According to HSE, silicon substituting for hafnium near the interface of amorphous HfO2 on amorphous In3GaZn2O8 (distance to interface 1 = 0.2 Å, in a-In3GaZn2O8, O coordination number 6) (remark: one site in one model; shallow levels aren't counted; includes a wider rearrangement of the stack) has a stable charge with the Fermi level at the VBM of amorphous In3GaZn2O8 of 2 e and a stable charge with the Fermi level at the CBM of amorphous In3GaZn2O8 of 0.00 e.
According to HSE, nitrogen substituting for oxygen near the interface of amorphous Al2O3 on amorphous In3GaZn2O8 (interface 1, depth 2.4 Å into a-In3GaZn2O8, CN(Ga) = 2, CN(Zn) = 1) (remark: one site in one model; shallow levels aren't counted; includes a wider rearrangement of the stack; a more oxidized form may be more stable; its depth differs with its charge) has a stable charge with the Fermi level at the VBM of amorphous In3GaZn2O8 of 5 e and a stable charge with the Fermi level at the CBM of amorphous In3GaZn2O8 of -1 e.